a-InGaZnO4 obtained at a quenching rate of 3 K ps⁻¹, Ga atom (bonded to 4 O; 3.93 Å from the defect) at interstitial H (charge -1; as a hydroxyl; nearest metals Zn at 2.3 Å, Ga at 2.3 Å, In at 2.5 Å, Ga at 2.8 Å and In at 2.8 Å) / LAK on r²SCAN geometries (remark: such values missed their lab check; a learned potential made the glass; it may ionize in a larger cell; metals trap two of the electrons, and in HSE06 such forms are almost never as stable as charge +1) / ⁷¹Ga quadrupole coupling C_Q (eQV_zz/h) -12.1 MHz